First-principles data

O₄SiSn [Cmmm], substitutional Sb on the Sn site (Sb_Sn), 1 in 4 by PBEsol → ΔE_sub 2.06 eV
HfZrBr7Cl [P1] by PET-OMAD-S+D3(BJ) (machine-learned potential) → volume per atom 29.1 Å³/atom
L11 PtCu [R-3m], (10-10) surface, 3.9 Å film by vdW-DF-C09 → electron work function 5.46 eV
Ti3AlC2 [P63/mmc], N substituting for C, 1 in 16 by MACE-MPA-0 (machine-learned potential) → ΔE_sub -1.66 eV
As₂Ga₄InP₃(010) slab [Cm], 4.0 Å film by PBEsol → electron affinity 3.73 eV
sodium gallate [R3̄m], neutral vacant O site (Vac_O), 28-atom cell by PBEsol → average outward displacement of the defect's nearest neighbors -0.035 angstrom, largest displacement of a host atom 0.038 angstrom
Mo6PtAl [Pm-3], Ga substituting for Pt, 1 in 4 by PBEsol → unit-cell parameter a 4.938 angstrom, mean dopant–neighbour distance over the 12 closest atoms 2.763 angstrom, relative variation of the volume per atom -0.226 %
chlorargyrite (silver chloride), neutral vacant Cl site (Vac_Cl), 32-atom cell, Ag-rich by PET-OMat-S (machine-learned potential) → ΔEf 0.45 eV
AlIn₂N₅Sc₂ [R3m] by PBEsol → unit-cell parameter a 3.173 angstrom, c 38.40 angstrom
HfSSe [P3m1], sheet, 1 layer by LDA (remark: doubtful) → electron affinity 5.24 eV
AlAs₃In₂(100) slab [I4̄m2], 6.3 Å film by PBEsol → theoretical energy band gap 0.23 eV
AsGa₃O₁₂P₂ [C2] by MACE-MPA-0 (machine-learned potential) → bulk modulus B0 30 GPa